Calculated properties

a Ge dangling bond (backed by three Ge) near the interface of GeO2 on Ge(001) (model 2), 0.0 Å into the Ge from interface 2 / HISS (remark: one site in one model; shallow levels aren't counted) / q(E_F = E_VBM), Ge 0.00 e / equilibrium defect charge for the Fermi level at E_C of Ge -1 e
a Ge dangling bond (backed by two Ge and one O) near the interface of Al2O3 on Ge(001), 0.2 Å into the Ge from interface 2, the lower (001) face of Ge against Al2O3 / HSE06 hybrid DFT (remark: one site in one model; shallow levels aren't counted) / q(E_F = E_VBM), Ge 1 e / equilibrium defect charge for the Fermi level at E_C of Ge -1 e